First-principles data

r²SCAN+rVV10 predicts that regular Si-Si bond near the SiO2/Si(001) interface (0.2 Å into the amorphous SiO2 from interface 2, total charge 0, reaction: Si-Si + H2O → Si-OH + H-Si) (remark: one path at one site in one model; the bonds that change differ from those named; an end point may not be fully relaxed; not checked against measurements) has a forward barrier of 2.24 eV, a reverse barrier of 1.89 eV and a reaction energy (final less initial state) of 0.35 eV.
RPBE//rev-vdW-DF2 gives Al(CH3)ClI* → Al(CH3)Cl* + I* on the Al-terminated Al3Ta(110) surface (remark: this method puts whole depositions too far uphill) a reaction energy (each species adsorbed separately) of 0.18 eV.
ωB97M-V/SMD//B3LYP-D4 gives NH3-mediated Ge–O bond scission in the GeO2 model cluster Ge(OH)3-OGe(OH)3 in water (explicit solvation by 3 further H2O, 1 mol dm⁻³ etchant, by an associative mechanism) (remark: this method missed its lab check) a gas-phase electronic part of the Gibbs energy barrier at 25 °C of -75.1 kJ/mol, a continuum solvation part of the Gibbs energy barrier at 25 °C of 46.8 kJ/mol, a zero-point part of the Gibbs energy barrier at 25 °C of 14.5 kJ/mol, a thermal enthalpy part of the Gibbs energy barrier at 25 °C of -11.1 kJ/mol and an entropic (-TΔS) part of the Gibbs energy barrier at 25 °C of 81.2 kJ/mol.
ωB97M-V//ωB97X-D3(BJ) predicts that the gas-phase dissociative electron attachment e⁻ + MgCl(OMe) → MgCl + OCH3⁻ (remark: not checked against measurements) has a thermochemical threshold energy at 0 K of 2.57 eV.